When strontium nitride fluoride (space group R-3m) is calculated with BLYP, the heat of formation is -2.2 eV per atom. We ran SevenNet-l3i5+D3(BJ) (machine-learned potential) on GeSbSe3 (space group R-3) and found that its heat of formation is -0.2 eV per atom. We ran r²SCAN on the cadmium zinc telluride CdZn5Te6 (space group P3m1) and found that its heat of formation is -0.6 eV per atom. We ran GGA-PBEsol on YSeO (space group Cmce) and found that its heat of formation is -2.6 eV per atom. When Sr2In intermetallic (space group I4/mmm) is calculated with PET-MAD-S 1.6 (machine-learned potential), the heat of formation is -0.4 eV per atom. We ran GGA-PBEsol on the potassium molybdenum fluoride K2MoF5 (space group P4/mmm) (remark: not the ground state; doubtful: two programs disagree under PBEsol) and found that its heat of formation is -2.5 eV per atom. We ran r²SCAN on Ba3MgZn2Cu6 intermetallic (space group C2/m) and found that its heat of formation is -0.1 eV per atom. When the magnesium titanium carbide MgTi2C (space group P63/mmc) is calculated with r²SCAN, the heat of formation is -0.6 eV per atom.